{"compound": "Pd2ZrSc3", "space_group": "P4/mmm, No. 123", "method": "r²SCAN", "formation energy [eV/atom]": -0.6}
{"compound": "NiCuMn2Ca2As4", "space_group": "I212121, No. 24", "method": "PBEsol", "formation energy [eV/atom]": -0.5}
{"compound": "Hf4MnRh3", "space_group": "P4/mmm", "method": "HSE06", "remark": "doubtful: it includes the strain energy of another functional's geometry", "formation energy [eV/atom]": -0.7}
{"compound": "MoNa2F6", "space_group": "P-31m, No. 162", "method": "LDA", "remark": "doubtful: it includes the strain energy of another functional's geometry", "formation energy [eV/atom]": -3.0}
{"compound": "La2CoRh3Pt6", "space_group": "C2/m", "method": "r²SCAN", "remark": "not the ground state", "formation energy [eV/atom]": -0.7}
{"compound": "GaPtPd5La2", "space_group": "Cm, No. 8", "method": "PBEsol", "formation energy [eV/atom]": -0.8}
{"compound": "Ca4Zn3In", "space_group": "I4/mmm", "method": "r²SCAN", "formation energy [eV/atom]": -0.3}
{"compound": "GaNi2ZrHfSb", "space_group": "Fdd2, No. 43", "method": "HSE06", "formation energy [eV/atom]": -0.8}